HSE06 gives monoclinic CdSiO3 (under uniaxial strain of -1% in the [010] direction) (remark: doubtful) a hole eff. mass (directional harmonic avg.) of 5.750 m₀. LDA+SOC gives La3RuSn (space group Pm-3m) (under 4 GPa) a density of states N(E) averaged over approximately EF ± 0.2 eV of 0.589 states/eV per atom.